## orthorhombic FFe4O9PSi (Pmn2_1)
r2SCAN+U results
total magnetic moment per atom: 0.00 μB/atom

## orthorhombic AsOsS (Fdd2)
DFT (r2SCAN) results
total magnetic moment per atom: 0.00 μB/atom

## Li2CaAg (Fm-3m)
DFT (r2SCAN) results
total magnetic moment per atom: 0.00 μB/atom

## cubic Au4InY (F-43m)
DFT (PBE) results
total magnetic moment per atom: 0.00 μB/atom

## monoclinic CoCuTe4 (P2_1/c)
r2SCAN+rVV10 results
remark: the magnetic order is undecided
total magnetic moment per atom: 0.03 μB/atom

## monoclinic KLiNi2O4 (C2/m)
DFT (r2SCAN) results
remark: the magnetic order is undecided
total magnetic moment per atom: 0.25 μB/atom

## tetragonal BC3La2Sc (P4/mmm)
DFT (r2SCAN) results
total magnetic moment per atom: 0.00 μB/atom

## hexagonal Co3Fe2Sc (P6/mmm)
DFT (PBE) results
total magnetic moment per atom: 1.48 μB/atom

## rhombohedral Ca2GaNi3 (R-3m)
DFT (r2SCAN) results
total magnetic moment per atom: 0.00 μB/atom

## orthorhombic lanthanum yttrium sulfide (Pnma)
r2SCAN+rVV10 results
total magnetic moment per atom: 0.00 μB/atom

## rhombohedral AcAs3Ba3 (R3c)
r2SCAN+rVV10 results
total magnetic moment per atom: 0.00 μB/atom

## monoclinic ClCu2F5K (Cc)
r2SCAN+rVV10 results
total magnetic moment per atom: 0.00 μB/atom

## tetragonal Ca3La3Sb4 (P4/nmm)
DFT (r2SCAN) results
total magnetic moment per atom: 0.01 μB/atom

## orthorhombic AgCs2F6 (Cmc2_1)
DFT (r2SCAN) results
remark: the magnetic order is undecided
total magnetic moment per atom: 0.11 μB/atom

## Sr3SiO (Pnma)
DFT (r2SCAN) results
total magnetic moment per atom: 0.00 μB/atom

## monoclinic Fe9Ge3O16 (Pm)
DFT (r2SCAN) results
total magnetic moment per atom: 1.00 μB/atom

## orthorhombic CrGeLiO4 (Pnma)
r2SCAN+U results
total magnetic moment per atom: 0.00 μB/atom

## monoclinic AgLuMg3S5 (Cm)
HSEsol results
total magnetic moment per atom: 0.00 μB/atom

## monoclinic Ca2MoO4 (C2/m)
DFT (r2SCAN) results
total magnetic moment per atom: 0.00 μB/atom

## tetragonal Cu2MgS2 (I-42d)
hybrid DFT (HSE06) results
total magnetic moment per atom: 0.00 μB/atom

## cubic Ac2H6Mo (Fm-3m)
DFT (r2SCAN) results
total magnetic moment per atom: 0.00 μB/atom

## cubic CuFeRh2 (Fm-3m)
DFT (r2SCAN) results
total magnetic moment per atom: 0.00 μB/atom

## hexagonal GeSn2Zr6 (P-62m)
DFT (r2SCAN) results
total magnetic moment per atom: 0.00 μB/atom

## tetragonal Ba5Pb3 (I4/mcm)
r2SCAN+rVV10 results
total magnetic moment per atom: 0.00 μB/atom

## VWC2 (P63/mmc)
DFT (r2SCAN) results
total magnetic moment per atom: 0.26 μB/atom

## trigonal F2LiNZr (P3m1)
rev-vdW-DF2 results
total magnetic moment per atom: 0.00 μB/atom

## TiP-type hafnium monophosphide (P6_3/mmc)
DFT (r2SCAN) results
total magnetic moment per atom: 0.00 μB/atom

## rhombohedral CoFe2MnO6 (R3)
r2SCAN+U results
total magnetic moment per atom: 0.40 μB/atom

## ScRh3B (P4/m)
DFT (r2SCAN) results
remark: the magnetic order is undecided
total magnetic moment per atom: 0.16 μB/atom

## triclinic Cl6Cr2Na (P1)
r2SCAN+U results
total magnetic moment per atom: 0.78 μB/atom

## cubic Cl6Cs2SbTl (Fm-3m)
r2SCAN+rVV10 results
total magnetic moment per atom: 0.00 μB/atom

## FePdP (Pnma)
DFT (r2SCAN) results
total magnetic moment per atom: 0.00 μB/atom